DFT results

Q: What does RPBE give for Mo at the coincidence interface of Ir(111) with Ti-terminated TiN(111) (one solute atom per 1.02 nm², matched at 16:13 surface cells, rotated by 13.9°, TiN strained by 0.8% and 0.8%) (remark: the same calculation in r2SCAN missed its lab check; an idealized interface, with no sites tried inside the TiN; the conductor would break within itself first)?
A: The Rice-Wang change in the work of separation per solute atom (negative if embrittling) (solute on the TiN fracture surface) is 2.87 eV.